With r²SCAN+rVV10, we obtain for Fm-3m La(111) on Fm-3m CaF2(111) a shortest distance across of 2.60 Å and an interface dipole of 1.44 eV.